In₂NP [#156], +3% [11̄00]/[0001] shear strain; PET-MAD-S 1.6 (machine-learned potential); strain energy Es 1.419 meV atom⁻¹; shear component of the stress tensor 0.786 GPa
MgZnTe₂ [#156], ε_biax = +3% in the (112̄0) plane; LAK; strain energy Es 14.06 meV atom⁻¹; average in-plane normal stress (+ tensile, − compressive) 2.220 GPa
W₃MoSe₈ [#44], ε_biax = -0.5% in the (001) plane; CHGNet 0.3.0+D3(BJ) (machine-learned potential); strain energy Es 0.281 meV atom⁻¹; average in-plane normal stress (+ tensile, − compressive) -0.487 GPa
In₃GaSe₃S [#156], ε_biax = +3% in the (0001) plane; PBE+D3(BJ); strain energy Es 11.66 meV atom⁻¹; average in-plane normal stress (+ tensile, − compressive) 2.228 GPa